Relaxed structures from a DFT study of these cases:
- a regular Si-Si bond with added Cl near the interface of nitrided SiO2 on Si(001)
- a regular Si-Si bond near the interface of nitrided SiO2 on Si(001)

They can include metastable forms and reference structures, such as a clean host or a free molecule. Learned potentials proposed many of the starting structures, and made any amorphous part.

A periodic cell (ClH5N9O79Si169, net moment 1 μB), relaxed in r2SCAN:
263
Lattice="12.1738 0 0 0 12.1738 0 0.1774 0.0424 29.7856" pbc="T T T"
O 0.752 5.771 0.127
O 4.861 9.853 0.165
O 7.216 2.596 0.298
Si 10.698 11.726 0.335
Si 1.612 0.291 0.368
Si 8.765 3.054 0.549
Si 4.04 5.39 0.544
O 1.301 3.413 0.632
Si 10.775 7.884 0.596
Si 6.359 10.37 0.606
Si 5.783 1.916 0.657
Si 8.494 6.998 0.725
Si 3.418 9.281 0.723
Si 0.082 6.342 1.554
Si 9.794 1.267 1.729
Si 1.416 2.216 1.742
Si 10.946 9.88 1.807
Si 4.859 3.67 1.893
Si 8.617 4.968 1.882
Si 3.763 7.294 1.873
Si 7.351 8.649 1.894
Si 6.105 0.043 1.997
Si 2.42 10.941 1.964
Si 11.646 1.852 3.093
Si 10.566 5.446 3.084
Si 1.844 6.762 3.119
Si 8.029 0.626 3.209
Si 3.084 2.981 3.244
Si 6.741 4.331 3.19
Si 5.562 7.927 3.238
Si 9.165 9.293 3.238
Si 0.597 10.31 3.243
Si 4.242 11.651 3.295
Si 9.86 7.336 4.434
Si 0.04 0.038 4.522
Si 7.383 2.485 4.525
Si 11.061 3.657 4.517
Si 2.436 4.893 4.482
Si 6.153 6.115 4.594
Si 1.255 8.514 4.58
Si 4.901 9.77 4.563
Si 3.707 1.26 4.681
Si 8.58 11.039 4.651
Si 1.842 0.637 5.943
Si 5.581 1.875 5.942
Si 9.211 3.09 5.882
Si 0.667 4.287 5.907
Si 4.276 5.502 5.877
Si 8.033 6.733 5.859
Si 11.601 7.931 5.908
Si 3.089 9.146 5.921
Si 6.724 10.396 5.932
Si 10.431 11.627 5.949
Si 7.384 8.549 7.239
Si 6.143 0.04 7.302
Si 9.809 1.28 7.278
Si 1.267 2.48 7.288
Si 4.925 3.705 7.271
Si 8.606 4.918 7.252
Si 0.043 6.114 7.263
Si 3.697 7.317 7.272
Si 11.023 9.769 7.274
Si 2.479 10.975 7.273
Si 7.989 0.644 8.63
Si 11.62 1.883 8.65
Si 3.103 3.08 8.637
Si 6.76 4.332 8.616
Si 10.41 5.526 8.637
Si 1.863 6.721 8.63
Si 5.551 7.935 8.602
Si 9.187 9.17 8.624
Si 0.674 10.366 8.639
Si 4.301 11.598 8.635
Si 0.063 0.032 9.977
Si 3.682 1.244 9.992
Si 7.372 2.483 9.953
Si 11.03 3.717 9.998
Si 2.495 4.912 10.001
Si 6.158 6.149 10.008
Si 9.788 7.351 9.999
Si 1.272 8.545 10.002
Si 4.933 9.759 9.972
Si 8.588 10.989 9.993
Si 5.537 1.861 11.288
Si 9.19 3.117 11.316
Si 3.114 9.138 11.346
Si 6.752 10.38 11.341
Si 10.427 11.592 11.337
Si 1.861 0.629 11.373
Si 0.684 4.287 11.373
Si 4.312 5.57 11.36
Si 7.976 6.755 11.392
Si 11.609 7.967 11.357
Si 9.845 1.29 12.624
Si 4.939 3.697 12.614
Si 6.124 0.047 12.662
Si 8.578 4.9 12.727
Si 12.248 6.139 12.684
Si 11.004 9.788 12.743
Si 2.473 10.943 12.698
Si 1.268 2.45 12.758
Si 3.729 7.382 12.795
Si 7.362 8.591 12.759
Si 7.998 0.735 13.908
Si 3.184 3.057 14.004
Si 6.698 4.29 14.034
Si 10.454 5.488 14.033
Si 4.294 11.567 14.022
Si 11.588 1.82 14.116
Si 1.853 6.739 14.103
Si 9.181 9.231 14.13
Si 0.679 10.304 14.11
Si 5.573 7.999 14.185
Si 2.538 4.858 15.335
Si 3.771 1.227 15.364
Si 7.33 2.463 15.354
Si 9.796 7.293 15.359
Si 8.525 11.198 15.366
Si 11.019 3.702 15.475
Si 6.151 6.06 15.467
Si 4.96 9.894 15.543
Si 0.093 12.12 15.459
Si 1.204 8.499 15.571
Si 5.741 1.305 16.646
Si 8.924 3.652 16.574
Si 1.878 0.902 16.706
Si 0.895 3.891 16.668
Si 4.172 5.825 16.72
Si 7.945 6.908 16.701
Si 6.593 11.231 16.724
Si 3.192 8.893 16.796
Si 10.332 11.799 16.769
Si 11.413 8.011 16.875
H 10.872 9.396 16.877
O 3.714 7.362 17.031
O 7.267 8.446 17.002
O 1.448 2.423 17.181
Cl 10.767 1.533 17.66
H 5.535 1.875 18.004
O 0.755 4.871 17.96
O 2.277 12.142 18.001
O 8.727 3.527 18.203
O 4.222 5.161 18.217
N 9.915 11.027 18.274
N 3.01 9.488 18.439
O 0.401 10.399 18.436
N 7.14 10.764 18.372
Si 7.032 9.043 18.504
Si 1.941 10.781 18.823
Si 8.39 6.611 19.003
O 5.553 8.669 19.011
Si 8.457 11.606 19.085
O 8.228 1.073 19.162
Si 11.185 7.393 19.261
Si 11.194 10.445 19.287
O 8.104 8.204 19.416
Si 8.304 2.674 19.519
Si 0.842 5.164 19.544
O 7.147 5.724 19.524
Si 4.06 8.715 19.601
Si 3.796 5.574 19.736
N 9.939 6.14 19.651
O 0.419 6.725 19.753
O 3.669 7.177 19.945
O 6.83 3.171 20.033
O 2.341 4.93 20.091
N 10.97 8.914 20.122
O 11.87 4.265 20.257
O 1.968 11.031 20.418
O 11.293 11.63 20.406
Si 6.523 4.677 20.578
O 8.698 11.17 20.633
Si 10.353 4.728 20.672
O 4.931 4.921 20.692
N 9.375 3.235 20.783
O 4.046 9.604 20.964
Si 10.046 11.626 21.445
Si 2.919 10.561 21.638
Si 10.722 8.939 21.849
O 7.331 4.996 21.952
O 9.826 0.851 22.127
O 10.491 5.292 22.208
Si 9.303 2.358 22.311
O 9.424 8.104 22.312
O 3.478 11.924 22.298
O 10.43 10.433 22.44
O 12.031 8.435 22.658
O 2.159 9.69 22.754
O 7.838 2.216 23.033
O 5.841 0.481 23.096
O 10.373 2.979 23.335
Si 7.021 5.636 23.401
Si 10.982 4.46 23.513
O 5.425 5.5 23.471
Si 4.299 0.301 23.562
O 0.417 4.412 23.596
O 7.379 7.208 23.574
Si 0.962 9.097 23.642
Si 8.704 8.131 23.775
Si 6.981 1.212 23.992
O 2.878 5.241 24.016
O 3.847 1.759 24.15
O 8.377 9.632 24.321
O 7.922 0.063 24.579
O 7.771 4.772 24.55
Si 4.355 5.419 24.647
O 1.467 7.918 24.624
O 0.387 10.278 24.573
Si 1.554 4.627 24.713
H 9.586 7.488 24.741
O 4.131 11.383 24.746
O 10.361 5.029 24.888
O 10.291 11.429 25.081
O 6.177 1.947 25.237
Si 8.734 10.982 25.16
Si 4.618 2.446 25.433
O 1.868 3.284 25.547
O 4.644 4.067 25.494
O 4.517 6.774 25.515
Si 8.972 4.636 25.635
Si 11.67 10.919 25.743
O 1.056 5.638 25.85
O 5.351 9.38 25.89
Si 0.899 7.215 25.968
Si 4.342 10.637 26.147
O 9.052 3.139 26.245
O 11.503 7.46 26.219
Si 5.265 7.854 26.467
O 0.356 12.065 26.484
O 2.965 9.978 26.717
O 8.369 10.756 26.716
O 8.731 5.654 26.847
O 6.748 7.358 26.794
N 3.763 2.032 26.893
O 11.271 9.891 26.919
Si 2.285 2.93 27.074
O 1.706 7.734 27.255
O 9.221 8.201 27.267
Si 10.819 8.411 27.326
O 4.84 11.732 27.25
O 10.793 1.488 27.476
Si 8.155 7.008 27.485
Si 9.391 2.267 27.578
O 1.148 2.029 27.746
Si 2.865 8.716 27.742
Si 12.241 0.849 27.762
N 8.228 1.05 27.845
H 7.262 1.345 27.773
O 4.303 7.949 27.773
Si 4.204 0.838 28.044
O 2.344 4.249 28.039
Si 8.44 11.552 28.123
O 9.534 3.317 28.824
O 11.358 8.09 28.8
O 9.858 11.332 28.902
O 2.942 0.409 28.969
O 5.344 1.476 29.002
O 7.288 10.861 29.024
O 7.937 6.785 29.057
H 5.128 5.633 29.172
O 2.556 9.178 29.245
N 0.21 0.108 29.343
Si 2.099 4.705 29.596

A periodic cell (ClH5N9O79Si169, charge -1), relaxed in r2SCAN:
263
Lattice="12.1738 0 0 0 12.1738 0 0.1774 0.0424 29.7856" pbc="T T T"
O 0.75 5.768 0.124
O 4.864 9.846 0.166
O 7.216 2.597 0.298
Si 10.7 11.719 0.336
Si 1.616 0.288 0.367
Si 4.037 5.384 0.545
Si 8.766 3.049 0.558
O 1.293 3.409 0.632
Si 10.773 7.885 0.592
Si 6.363 10.361 0.609
Si 5.783 1.914 0.657
Si 8.493 6.999 0.726
Si 3.418 9.277 0.724
Si 0.08 6.342 1.552
Si 9.795 1.26 1.732
Si 1.416 2.21 1.743
Si 10.947 9.877 1.812
Si 4.859 3.666 1.895
Si 8.618 4.967 1.883
Si 3.763 7.29 1.872
Si 7.354 8.645 1.906
Si 6.109 0.038 1.994
Si 2.422 10.937 1.964
Si 11.649 1.846 3.096
Si 10.567 5.446 3.087
Si 1.843 6.759 3.119
Si 8.03 0.619 3.214
Si 3.084 2.975 3.244
Si 6.743 4.327 3.192
Si 5.562 7.92 3.242
Si 9.17 9.29 3.249
Si 0.599 10.308 3.246
Si 4.246 11.645 3.293
Si 9.867 7.333 4.447
Si 0.041 0.034 4.528
Si 7.386 2.48 4.528
Si 11.065 3.654 4.518
Si 2.437 4.889 4.482
Si 6.156 6.109 4.598
Si 1.259 8.512 4.584
Si 4.903 9.765 4.566
Si 3.708 1.252 4.679
Si 8.582 11.035 4.662
Si 1.845 0.633 5.947
Si 5.58 1.865 5.94
Si 9.216 3.084 5.885
Si 0.672 4.284 5.911
Si 4.277 5.496 5.878
Si 8.036 6.727 5.866
Si 11.613 7.925 5.922
Si 3.091 9.144 5.926
Si 6.725 10.387 5.941
Si 10.435 11.621 5.96
Si 6.143 0.034 7.308
Si 9.812 1.276 7.288
Si 1.271 2.477 7.294
Si 4.922 3.693 7.266
Si 8.613 4.911 7.256
Si 0.06 6.106 7.278
Si 3.699 7.312 7.272
Si 7.387 8.542 7.251
Si 11.032 9.764 7.286
Si 2.483 10.975 7.281
Si 7.99 0.632 8.636
Si 3.106 3.078 8.647
Si 6.759 4.311 8.603
Si 10.419 5.521 8.643
Si 5.548 7.926 8.606
Si 9.195 9.161 8.635
Si 4.302 11.602 8.647
Si 11.627 1.882 8.659
Si 1.885 6.711 8.652
Si 0.684 10.362 8.652
Si 0.074 0.033 9.987
Si 3.683 1.251 10.011
Si 7.371 2.473 9.956
Si 11.041 3.717 10.009
Si 2.521 4.902 10.034
Si 6.15 6.118 9.989
Si 9.8 7.341 10.011
Si 1.283 8.537 10.015
Si 4.927 9.755 9.974
Si 8.598 10.981 10.003
Si 5.544 1.86 11.308
Si 9.193 3.104 11.311
Si 6.755 10.351 11.333
Si 10.441 11.592 11.346
Si 1.863 0.635 11.395
Si 0.691 4.3 11.393
Si 4.354 5.536 11.404
Si 7.963 6.706 11.358
Si 11.621 7.969 11.375
Si 3.12 9.134 11.365
Si 6.128 0.024 12.645
Si 9.868 1.299 12.628
Si 5.006 3.674 12.705
Si 8.59 4.883 12.719
Si 0.082 6.151 12.719
Si 7.338 8.518 12.711
Si 2.449 10.936 12.717
Si 1.278 2.47 12.776
Si 3.735 7.362 12.804
Si 11.013 9.795 12.757
Si 8.011 0.699 13.876
Si 3.193 3.075 14.041
Si 10.41 5.566 14.034
Si 9.135 9.171 14.046
Si 4.3 11.55 14.006
Si 11.578 1.918 14.137
Si 6.808 4.248 14.144
Si 1.86 6.778 14.131
Si 5.582 7.959 14.195
Si 0.658 10.36 14.165
Si 8.436 11.076 15.238
Si 3.781 1.208 15.348
Si 7.478 2.355 15.427
Si 2.548 4.896 15.37
Si 9.858 7.372 15.402
Si 12.173 0.046 15.466
Si 11.095 3.871 15.489
Si 6.191 6.044 15.533
Si 4.936 9.867 15.533
Si 1.131 8.5 15.619
H 10.866 9.721 16.28
Si 10.36 11.096 16.518
Si 5.764 1.274 16.625
Si 1.865 0.883 16.668
Si 0.944 3.917 16.732
Si 7.987 6.983 16.716
Si 6.574 11.201 16.684
Si 9.36 2.987 16.777
Si 4.183 5.824 16.769
Si 11.683 7.208 16.816
Si 3.16 8.876 16.783
O 7.279 8.489 17.014
O 1.491 2.407 17.13
O 3.745 7.371 17.05
Cl 10.772 1.772 17.794
H 5.557 1.818 17.994
O 2.265 12.131 17.97
O 8.64 3.587 18.145
O 0.91 4.667 18.16
N 9.937 11.054 18.218
O 4.173 5.173 18.278
N 7.164 10.801 18.335
N 3.013 9.494 18.427
O 0.396 10.376 18.381
Si 7.053 9.087 18.519
Si 1.925 10.772 18.788
Si 8.416 6.647 19.015
O 5.572 8.726 19.025
Si 8.495 11.661 19.007
O 8.23 1.129 19.117
Si 11.221 7.38 19.196
Si 11.194 10.44 19.238
O 8.113 8.24 19.432
Si 8.287 2.729 19.5
O 7.158 5.771 19.538
Si 4.071 8.753 19.593
Si 0.877 5.155 19.679
N 9.944 6.152 19.679
Si 3.796 5.612 19.803
O 0.434 6.719 19.796
O 6.82 3.214 20.033
O 3.697 7.221 19.971
N 10.991 8.915 20.085
O 2.371 4.992 20.28
O 11.307 11.64 20.35
O 11.88 4.303 20.413
O 1.944 11.04 20.387
Si 6.538 4.722 20.586
O 8.715 11.229 20.565
Si 10.341 4.774 20.715
O 4.956 4.975 20.738
N 9.362 3.27 20.775
O 4.044 9.651 20.955
Si 10.062 11.649 21.387
Si 2.89 10.581 21.611
Si 10.714 8.951 21.796
O 7.352 5.014 21.964
O 9.858 0.871 22.09
Si 9.305 2.366 22.284
O 10.418 5.324 22.27
O 9.401 8.134 22.27
O 3.433 11.942 22.299
O 10.425 10.451 22.387
O 11.995 8.44 22.656
O 2.13 9.697 22.722
O 7.839 2.198 23.01
O 5.82 0.484 23.08
O 10.358 2.986 23.334
Si 7.038 5.641 23.413
Si 4.278 0.308 23.548
Si 10.959 4.467 23.533
O 5.441 5.513 23.487
O 0.398 4.429 23.603
O 7.405 7.207 23.604
Si 0.937 9.106 23.616
Si 8.731 8.139 23.75
Si 6.971 1.208 23.969
O 2.881 5.234 24.001
O 3.834 1.765 24.146
O 8.392 9.63 24.32
O 7.897 0.053 24.572
O 7.774 4.761 24.561
Si 4.353 5.422 24.642
O 1.451 7.936 24.61
O 0.378 10.293 24.553
Si 1.551 4.635 24.703
H 9.648 7.505 24.691
O 4.124 11.389 24.738
O 10.366 5.004 24.937
O 10.284 11.452 25.072
O 6.172 1.951 25.215
Si 8.732 10.986 25.15
Si 4.615 2.449 25.424
O 1.859 3.29 25.543
O 4.637 4.07 25.494
O 4.498 6.777 25.515
Si 8.963 4.622 25.655
Si 11.661 10.924 25.726
O 1.084 5.653 25.846
O 5.344 9.382 25.881
Si 0.9 7.227 25.956
Si 4.341 10.645 26.138
O 11.503 7.446 26.221
O 9.03 3.122 26.264
Si 5.255 7.857 26.461
O 0.351 12.058 26.484
O 2.965 9.994 26.718
O 8.374 10.757 26.71
O 6.736 7.356 26.793
N 3.76 2.034 26.887
O 8.707 5.638 26.867
O 11.253 9.885 26.89
Si 2.28 2.93 27.066
O 1.699 7.757 27.245
O 4.845 11.739 27.242
O 9.213 8.189 27.252
Si 10.81 8.407 27.313
O 10.79 1.478 27.479
Si 8.142 7.005 27.486
Si 9.386 2.254 27.591
O 1.145 2.023 27.736
Si 2.862 8.73 27.738
Si 12.24 0.841 27.761
H 7.26 1.331 27.796
O 4.297 7.959 27.769
N 8.227 1.037 27.866
Si 4.204 0.841 28.038
O 2.338 4.244 28.04
Si 8.444 11.537 28.125
O 9.54 3.306 28.834
O 11.347 8.105 28.794
O 9.864 11.318 28.901
O 2.945 0.408 28.965
O 5.344 1.478 28.998
O 7.295 10.836 29.021
O 7.925 6.801 29.061
H 5.12 5.626 29.168
O 2.555 9.184 29.244
N 0.212 0.103 29.342
Si 2.095 4.7 29.597

A periodic cell (ClH5N9O79Si169, charge +1), relaxed in HSE06:
263
Lattice="12.1738 0 0 0 12.1738 0 0.1774 0.0424 29.7856" pbc="T T T"
O 0.745 5.757 0.16
O 4.88 9.835 0.191
O 7.218 2.589 0.339
Si 10.702 11.736 0.349
Si 1.613 0.297 0.38
Si 8.764 3.052 0.575
Si 4.031 5.381 0.572
Si 10.774 7.883 0.623
Si 6.37 10.368 0.627
Si 5.782 1.913 0.677
O 1.299 3.406 0.666
Si 3.431 9.274 0.736
Si 8.502 6.991 0.754
Si 0.08 6.338 1.577
Si 9.797 1.265 1.75
Si 1.418 2.206 1.768
Si 10.947 9.884 1.822
Si 4.861 3.664 1.914
Si 8.62 4.962 1.909
Si 3.764 7.287 1.893
Si 7.358 8.644 1.915
Si 6.105 0.037 2.016
Si 2.424 10.935 1.969
Si 11.649 1.842 3.114
Si 10.572 5.438 3.102
Si 1.847 6.755 3.137
Si 8.032 0.614 3.223
Si 6.744 4.32 3.208
Si 3.09 2.968 3.261
Si 5.568 7.915 3.252
Si 9.173 9.286 3.255
Si 0.603 10.302 3.252
Si 4.241 11.639 3.306
Si 9.869 7.326 4.446
Si 0.045 0.025 4.533
Si 7.388 2.471 4.536
Si 11.069 3.647 4.532
Si 2.442 4.882 4.491
Si 6.159 6.103 4.606
Si 1.26 8.507 4.592
Si 4.905 9.758 4.571
Si 3.711 1.244 4.692
Si 8.584 11.028 4.665
Si 5.586 1.855 5.946
Si 9.218 3.075 5.887
Si 0.679 4.272 5.917
Si 4.282 5.485 5.881
Si 8.042 6.717 5.864
Si 11.612 7.914 5.92
Si 3.096 9.131 5.928
Si 6.728 10.379 5.94
Si 1.847 0.623 5.95
Si 10.439 11.61 5.957
Si 7.389 8.529 7.24
Si 6.15 0.023 7.306
Si 9.818 1.265 7.28
Si 1.279 2.464 7.296
Si 4.928 3.683 7.268
Si 8.614 4.9 7.255
Si 0.061 6.095 7.273
Si 3.703 7.297 7.273
Si 11.032 9.752 7.279
Si 2.489 10.963 7.274
Si 7.999 0.624 8.628
Si 11.631 1.865 8.649
Si 3.116 3.061 8.645
Si 6.764 4.3 8.605
Si 10.422 5.503 8.634
Si 1.885 6.691 8.643
Si 5.556 7.91 8.598
Si 9.194 9.146 8.621
Si 0.688 10.345 8.634
Si 4.308 11.584 8.636
Si 3.703 1.231 10
Si 7.383 2.461 9.951
Si 11.044 3.697 9.997
Si 2.52 4.883 10.024
Si 6.152 6.108 9.989
Si 9.796 7.325 9.99
Si 1.289 8.522 9.993
Si 4.933 9.736 9.957
Si 8.595 10.966 9.982
Si 0.081 12.185 9.964
Si 5.563 1.838 11.302
Si 9.203 3.094 11.308
Si 11.623 7.946 11.337
Si 3.126 9.11 11.341
Si 6.751 10.35 11.315
Si 10.443 11.566 11.311
Si 1.875 0.612 11.362
Si 0.692 4.265 11.379
Si 4.346 5.525 11.391
Si 7.971 6.7 11.35
Si 9.866 1.259 12.597
Si 5.005 3.658 12.669
Si 8.59 4.877 12.716
Si 0.088 6.133 12.678
Si 7.327 8.522 12.685
Si 11.018 9.765 12.714
Si 2.487 10.925 12.677
Si 6.135 12.178 12.656
Si 1.291 2.426 12.753
Si 3.735 7.353 12.795
Si 8.038 0.658 13.878
Si 3.206 3.034 14.005
Si 10.449 5.511 14.01
Si 9.147 9.147 14.007
Si 4.299 11.541 14.015
Si 11.591 1.809 14.092
Si 6.79 4.241 14.106
Si 1.856 6.721 14.103
Si 0.685 10.316 14.084
Si 5.581 7.963 14.173
Si 2.566 4.841 15.329
Si 9.77 7.31 15.341
Si 8.465 11.03 15.27
Si 3.77 1.199 15.36
Si 7.42 2.34 15.376
Si 11.068 3.743 15.405
Si 6.174 6.042 15.484
Si 1.222 8.518 15.542
Si 4.956 9.859 15.527
Si 12.247 12.119 15.455
Si 5.757 1.254 16.621
Si 0.916 3.878 16.646
H 10.889 9.575 16.6
Si 10.345 11.25 16.614
Si 1.87 0.884 16.707
Si 9.273 2.974 16.695
Si 4.183 5.82 16.718
Si 7.925 6.977 16.718
Si 6.585 11.191 16.69
Si 11.403 8.088 16.817
Si 3.195 8.886 16.797
O 3.713 7.354 17.006
O 7.257 8.493 17.013
O 1.411 2.396 17.168
Cl 10.635 1.573 17.532
O 0.741 4.866 17.921
H 5.58 1.81 17.988
O 2.256 12.13 18.002
O 8.699 3.556 18.125
O 4.226 5.167 18.213
N 7.168 10.802 18.341
N 9.936 11.039 18.273
N 3.007 9.487 18.433
O 0.391 10.38 18.438
Si 7.032 9.092 18.521
Si 1.936 10.77 18.828
Si 8.38 6.653 19.013
O 5.555 8.738 19.021
O 8.248 1.13 19.124
Si 8.473 11.662 19.053
Si 11.156 7.461 19.264
Si 11.202 10.475 19.316
O 8.101 8.244 19.417
Si 8.296 2.735 19.495
Si 0.831 5.208 19.494
O 7.153 5.76 19.539
N 9.938 6.196 19.64
O 0.412 6.779 19.64
Si 4.061 8.739 19.609
Si 3.795 5.594 19.725
O 3.694 7.196 19.926
O 6.824 3.217 19.999
O 2.323 4.984 20.054
N 10.959 8.954 20.143
O 11.862 4.33 20.227
O 1.958 11.024 20.417
O 11.299 11.682 20.395
Si 6.514 4.71 20.585
O 8.71 11.235 20.598
Si 10.355 4.781 20.67
O 4.921 4.94 20.683
N 9.362 3.298 20.756
O 4.027 9.614 20.973
Si 10.045 11.684 21.43
Si 2.903 10.568 21.653
Si 10.697 8.988 21.874
O 7.311 5.012 21.96
O 9.837 0.92 22.077
O 10.506 5.33 22.201
Si 9.281 2.408 22.291
O 9.396 8.161 22.324
O 3.462 11.925 22.311
O 10.411 10.493 22.425
O 12.003 8.482 22.669
O 2.138 9.695 22.759
O 7.82 2.224 23.001
O 5.826 0.491 23.09
O 10.345 3.028 23.313
Si 7.005 5.652 23.415
Si 10.973 4.495 23.518
O 5.411 5.521 23.473
Si 4.291 0.3 23.575
O 0.402 4.43 23.622
O 7.373 7.22 23.576
Si 0.94 9.123 23.661
Si 8.678 8.165 23.791
Si 6.967 1.226 23.979
O 2.866 5.263 24.029
O 3.832 1.748 24.167
O 8.345 9.661 24.334
O 7.919 0.09 24.567
O 7.756 4.784 24.555
O 1.421 7.936 24.637
O 0.375 10.311 24.58
Si 1.547 4.647 24.733
Si 4.346 5.431 24.653
H 9.576 7.529 24.746
O 4.144 11.373 24.751
O 10.332 5.059 24.881
O 10.273 11.432 25.09
O 6.168 1.963 25.217
Si 8.713 11.008 25.174
Si 4.609 2.453 25.436
O 4.636 4.072 25.482
O 4.528 6.778 25.524
O 1.871 3.307 25.565
Si 8.956 4.654 25.645
Si 11.649 10.928 25.759
O 1.056 5.659 25.867
O 5.344 9.383 25.919
Si 0.875 7.231 25.989
Si 4.34 10.644 26.163
O 9.057 3.165 26.267
O 11.48 7.45 26.251
Si 5.254 7.857 26.49
O 0.325 12.069 26.509
O 2.965 9.991 26.734
O 8.351 10.795 26.729
O 8.706 5.672 26.849
O 6.73 7.369 26.846
N 3.769 2.052 26.907
O 11.254 9.884 26.916
Si 2.286 2.941 27.09
O 1.68 7.77 27.264
O 9.203 8.209 27.287
Si 10.8 8.413 27.348
O 4.826 11.751 27.257
O 10.797 1.523 27.501
Si 8.143 7.015 27.514
Si 9.392 2.292 27.6
O 1.155 2.025 27.744
Si 12.234 0.863 27.781
H 7.268 1.37 27.806
O 4.277 7.941 27.779
Si 2.855 8.729 27.754
N 8.233 1.073 27.867
Si 4.203 0.855 28.059
O 2.336 4.245 28.072
Si 8.442 11.576 28.144
O 11.333 8.104 28.825
O 9.525 3.332 28.853
O 9.863 11.355 28.913
O 2.947 0.434 28.991
O 5.344 1.484 29.019
O 7.957 6.776 29.085
O 7.305 10.878 29.057
H 5.115 5.626 29.2
O 2.568 9.183 29.262
N 0.21 0.125 29.362
Si 2.09 4.695 29.627
